We ran PBEsol on HSE06 geometries on N on O's site in bixbyite In2O3 [Ia-3] (charge 0, spin 1/2, about C1 symmetry, nucleus: In with 1 N at 2.13 Å and 5 O at 2.17 to 2.25 Å, 2.13 Å from the atom with the most spin) (remark: the isotropic part lacks core polarization) and found that its ¹¹⁵In isotropic hyperfine constant is -196 MHz and its axial component of the ¹¹⁵In hyperfine tensor, (A∥ − a$_{iso}$)/2 is -0.70 MHz.

We ran ωB97M-V/SMD//B3LYP-D4 on the cleavage of the In–P bond by aqueous OH⁻ in the InCl$_2$(H$_2$O)-PH$_2$ cluster model of InP (3 extra explicit H2O, [etchant] = 1 M, hydrolysis pathway) (remark: this method missed its lab check; includes the metal's uptake of water; the metal may hold too few waters) and found that its relative Gibbs energy of the pre-reactive complex (25 °C, separated reactants as zero) is -40.3 kJ mol⁻¹, its Gibbs energy of the first transition state relative to the separated reactants (3 H transfers, 25 °C) is 61.3 kJ/mol, its free energy ΔG of the uncleaved intermediate (no group other than water added to the metal) measured from the separate reactants at 25 °C is -8.7 kJ mol⁻¹, its Gibbs free energy of TS2 (In–P bond cleavage) relative to the separated reactants at 25 °C is -3.6 kJ mol⁻¹ and its product-complex free energy at 25 °C, referenced to the free reactants is -10.5 kJ mol⁻¹.

We ran r²SCAN-D4//PBE0-D3(BJ) on the gas-phase reaction AlHMe2 + NH3 → AlMe2(NH2) + H2 (remark: not checked against measurements; the barrier from the reactants' complex may be much higher) and found that its H$_{TS}$ − ΣH(separated reactants) at 298 K, one step is -19.5 kJ mol⁻¹.

When a substrate-free film of 6 cation planes cut parallel to (110) from a halite-type AlN crystal (Fm-3m) (clean surface) is calculated with one-shot HSE06 on r²SCAN+rVV10 orbitals and geometries (remark: not checked against measurements), the E$_{surf}$ (mean of both faces) is 3.5 J/m^2, the energy relative to bulk wurtzite (P63mc) is 1150.3 meV per cation and the energy of the crystal that it was cut from relative to the bulk wurtzite (P63mc) phase is 314.4 meV per cation.